DFT results

[DFT (LDA)] Ca/Zr co-doped BaTiO₃ perovskite (1 Ca replacing Ba and 1 Zr replacing Ti per 8 f.u.), one special quasirandom structure relaxed to zero stress, space group R3m, pseudocubic a ≤ b ≤ c (remark: not checked against measurements; includes local shifts around the defects): average a-axis polar displacement of titanium atoms = 0.093 Å, mean polar displacement Δ_Ti along b = 0.093 Å, mean Ti polar displacement along the c axis = 0.093 Å